Computed values

rev-vdW-DF2 run on adsorbed CH₃CH₂CH₂ on Ni(111) (remark: this method missed its lab check) finished: formation energy referenced to gas-phase CH₄ and H₂ = 1.60 eV
RPBE//rev-vdW-DF2 run on CH2OH adsorbed on Mo(110) precovered with 4.5 N(CH3)2 per nm², 1.12 nm² cell (remark: the same calculation in rev-vdW-DF2 missed its lab check on clean surfaces; the layer rearranges into a higher form than its reference, and a lower one may exist) finished: E_f [CH₄(g)/H₂O(g)/H₂(g) reference] = 2.45 eV, weakening of adsorption relative to the clean surface (positive if weaker) = 1.12 eV
DFT-HSE06 run on fluorine incorporated in place of oxygen in an amorphous InGaZnO₄ network quenched at 3 kelvin per picosecond, at an O site originally bonded to Zn at 1.96 Å, Ga at 2.02 Å, In at 2.19 Å, In at 2.26 Å, Fermi level at the conduction band minimum, against ½F2 and ½O2 (remark: a learned potential made the glass; not checked against measurements; one site in one model) finished: energy of formation for charge state +1 = -0.64 eV
rev-vdW-DF2 run on BHF adsorbed on Ir(111) (remark: this method missed its lab check) finished: E_f [BH₃(g)/HF(g)/H₂(g) reference] = -2.44 eV
optB88-vdW//rev-vdW-DF2 run on adsorbed CH₃C(C)OH on Ru(0001) (remark: the same calculation in rev-vdW-DF2 missed its lab check) finished: E_f [CH₄(g)/H₂O(g)/H₂(g) reference] = 2.18 eV
optB88-vdW//rev-vdW-DF2 run on Co/Si-terminated CoSi(100) with adsorbed CCHNC (remark: the same calculation in rev-vdW-DF2 missed its lab check) finished: E_f [CH₄(g)/NH₃(g)/H₂(g) reference] = 5.12 eV
r2SCAN+rVV10//rev-vdW-DF2 run on adsorbed Rh(cyclo-CH₂CH₂CHCHCH₂CHCHCH) on the (111) facet of rhodium (remark: the same calculation in rev-vdW-DF2 missed its lab check; the slab's lower magnetic state isn't used) finished: formation energy relative to Rh(s), CH₄(g) and H₂(g) = 8.21 eV
optB88-vdW//rev-vdW-DF2 run on [Al(N(CH₃)₂)3Cl] adsorbed on the Al₃Sc(111) slab with both Al and Sc in its terminating layer (remark: the same calculation in rev-vdW-DF2 missed its lab check) finished: formation energy with Al(s), CH₄(g), NH₃(g), HCl(g) and H₂(g) as reference species = 0.61 eV
r2SCAN+rVV10//rev-vdW-DF2 run on adsorbed Ta(HI)(NH) on ε-TaN(10-11) (N termination) (remark: the same calculation in rev-vdW-DF2 missed its lab check) finished: E_f (vs. Ta(s), HI(g), NH₃(g), H₂(g)) = -1.54 eV
RPBE//rev-vdW-DF2 run on Al(CH3CH(CH2)CH3)(CH3CH(CH3)O) adsorbed on Al-terminated γ-TiAl(110) (remark: the same calculation in rev-vdW-DF2 missed its lab check) finished: E_f (vs. Al(s), CH₄(g), H₂O(g), H₂(g)) = 4.23 eV
optB88-vdW//rev-vdW-DF2 run on CH₃CH₂C on Ni-terminated δ-Ni₂Si(100), axes b < a < c (remark: the same calculation in rev-vdW-DF2 missed its lab check) finished: formation energy referenced to gas-phase CH₄ and H₂ = 2.62 eV
RPBE//rev-vdW-DF2 run on SiH₂I surface species on an MoSi₂(112) slab (tetragonal, Si-terminated) (remark: the same calculation in rev-vdW-DF2 missed its lab check) finished: E_f [SiH₄(g)/HI(g)/H₂(g) reference] = -1.13 eV